DFT results

crystal & system & theory & remark & shortest bond from adsorbate Co to surface P [Å] & longest Co-P bond length within the adsorbate [Å] & longest F-P bond length within the adsorbate [Å] \\
\hline
adsorbed Co(PF3)4 on CoSi(100) (mixed Co/Si termination, P precoverage 5.1 nm⁻²) & supercell area of 1.56 nm² & rev-vdW-DF2 & the surface itself rearranges & 2.52 & 2.10 & 1.59 \\